Computed values

Au₂Ge₂Te₅ [P3m1, No. 156], P3m1 ordering, 43% unlike pairs by PET-MAD-S 1.6 (machine-learned potential) -> E − E(P-3m1 order, 29% unlike pairs) 14.42 meV/atom
Ge₂Te₅Y₂ [P3m1, No. 156], P3m1 ordering, 43% unlike pairs by PET-MAD-S 1.6 (machine-learned potential) (remark: doubtful: it includes the strain energy of another functional's geometry) -> E − E(P-3m1 order, 29% unlike pairs) 11.39 meV/atom
Ge₂Sc₂Te₅ [P-3m1, No. 164], P-3m1 ordering, 0% unlike pairs by LDA (remark: doubtful: it includes the strain energy of another functional's geometry) -> E − E(P-3m1 order, 29% unlike pairs) 50.01 meV/atom
Ge₂Te₅V₂ [P3m1, No. 156] by vdW-DF-C09 (remark: doubtful: it includes the strain energy of another functional's geometry) -> E − E(P-3m1 order, 29% unlike pairs) -13.44 meV/atom
Pb2Sc2Se5 [P-3m1], P-3m1 order with 43% unlike pairs by rev-vdW-DF2 -> E − E(P-3m1 order, 29% unlike pairs) 27.34 meV/atom
As₂Ge₂Te₅ [P3m1, No. 156] by LDA (remark: doubtful: it includes the strain energy of another functional's geometry) -> E − E(P-3m1 order, 29% unlike pairs) 14.55 meV/atom
Hg₂Sb₂Te₅ [P3m1, No. 156], P3m1 ordering, 29% unlike pairs by PBE+D3(BJ) (remark: doubtful: it includes the strain energy of another functional's geometry) -> E − E(P-3m1 order, 29% unlike pairs) 34.42 meV/atom